According to rev-vdW-DF2, a two-dimensional crystal of WMoS3Te in Pm, monoclinic (layer count 2) has a calculated minimum direct band gap of 0.793 eV.
At the DFT-PBEsol level, the SrCu2N2 (110) surface in P2/m, monoclinic (12.5 Å thick film) shows an average nearest-neighbour interatomic distance of 1.978 Å, a separation of the film's two opposite outermost atomic planes of 10.80 Å and a shortest interatomic distance of 1.791 Å.
At the optB88-vdW level, a two-dimensional crystal of BiSbBr6 in R3, rhombohedral (layer count 3) shows a VBM depth below vacuum of 7.14 eV.
According to DFT-PBEsol, the neutral Va_Ga defect in GaAlNAs in R3m, rhombohedral (28-atom supercell) has a mean radial shift ⟨Δr⟩ of the defect's first neighbours (negative if inward) of 0.494 Å and a greatest distance moved by any host atom of 0.502 Å.
At the WC level, B1 SrTe shows a ΔH_f of -1.85 eV atom⁻¹.
At the revPBE+D3(BJ) level, La2GaAlO6 in I4/m, tetragonal shows a calculated band-gap energy of 3.46 eV.
At the DFT-PBE level, Ba4Zn3CdO4Se4 in Pm, monoclinic shows a ρ_calc of 5.453 g/cm³, an average nearest-neighbour interatomic distance of 2.315 Å, an a of 7.200 Å, a lattice constant b of 3.840 Å, a c of 13.67 Å and a conventional unit cell angle β of 94.00 °.
According to DFT-PBE, CoNiAl2 in P4/mmm has a DOS within ~0.2 eV of E_F of 0.570 states/eV per atom and an avg. Fermi velocity v_F of 3.784 10⁵ m/s.